Computed values

compound	symmetry	method	result
cubic LiCu₂Ge	Fm3̄m, cubic	r2SCAN-L	electronic DOS in a window of about ±0.2 eV centered on the Fermi energy 0.239 states/eV per atom; ⟨vF⟩ 10.47 10⁵ m/s
tetragonal Sr₂CuInO₃Se	P4/nmm, tetragonal	DFT-PBEsol	frequency of the lowest Γ-point optical mode (negative values denote imaginary frequencies) -72.37 cm⁻¹